{"formula": "ZrWC2 (zirconium tungsten carbide)", "sg": "P-6m2, No. 187", "case": "+1% equibiaxial strain in (0001)", "xc": "GGA-PBE", "atomic volume [Å^3/atom]": 12}